DFT results

- Pt2Si (space group I4/mmm), substitutional Ni on the Pt site, 1 in 16: DFT-LDA (remark: doubtful: it includes the strain energy of another functional's geometry) substitution energy E_sub 0.53 eV
- Zn2Li2PAs (space group R3m), substitutional Si on the P site, under +1.2% of biaxial strain in the (0001) plane ({111} on the underlying cubic axes), 1 in 4: DFT (PBE) substitution energy E_sub 1.63 eV
- TiSiO4 (space group Cmmm), substitutional vanadium on the Ti site, 1 in 4: DFT (PBE) substitution energy E_sub 1.94 eV
- MoNbS4 (space group P-6m2), substitutional Sb on the Nb site, under +3% of biaxial strain in the (0001) plane, 1 in 4: optB88-vdW (remark: doubtful: it includes the strain energy of another functional's geometry) substitution energy E_sub 4.96 eV
- CdZn2Sb2P4 (space group P-42m), substitutional Ga on the Cd site, 1 in 4: r2SCAN meta-GGA substitution energy E_sub 0.18 eV
- Ru2LaKO6 (space group Amm2), substitutional Sb on the Ru site, 1 in 6: DFT (PBEsol) substitution energy E_sub -1.25 eV
- Al5GaN6 (space group P31m), substitutional C on the N site (site 1 of 3), 1 in 18: TPSS (remark: doubtful: it includes the strain energy of another functional's geometry) substitution energy E_sub 4.36 eV
- ordered Ge0.25Si0.75O2 (space group P2/m), substitutional B on the Si site (site 1 of 2), 1 in 12: DFT (PBE) substitution energy E_sub 4.99 eV
- Ge2Sc2Te5 (space group P-3m1), Mg substituting for Sc, 1 in 8: rev-vdW-DF2 substitution energy E_sub 1.71 eV
- montroydite (HgO) (space group Pnma), N substituting for O, 1 in 16: DFT-LDA (remark: doubtful: it includes the strain energy of another functional's geometry) substitution energy E_sub 3.41 eV
- 2H-SiC (space group P63mc), substitutional N on the C site, under +1.5% of biaxial strain in the (0001) plane, 1 in 18: DFT (PBE) (remark: doubtful) substitution energy E_sub 0.64 eV
- ordered Ge0.4Si0.6 (space group C2/m), substitutional Ga on the Ge site (next to 1 Ge and 3 Si), 1 in 12: rev-vdW-DF2 (remark: doubtful: it includes the strain energy of another functional's geometry) substitution energy E_sub 0.33 eV